DFT results

a-InGaZnO4 obtained at a quenching rate of 3 K ps⁻¹, In atom (bonded to 5 O; 3.61 Å from the defect) at an O vacancy holding one H (charge -1; as H on metal; the missing O was bonded to 2 Ga and 2 Zn; nearest metals Zn at 1.3 Å, Zn at 1.6 Å, Ga at 2.3 Å, In at 2.8 Å and Ga at 3.2 Å) / HSE06 on r2SCAN geometries (remark: such values missed their lab check, which had only other elements; a learned potential made the glass; it may ionize in a larger cell; metals trap two of the electrons, and in HSE06 such forms are almost never as stable as charge +1) / ¹¹⁵In quadrupole coupling C_Q (eQV_zz/h): 230 MHz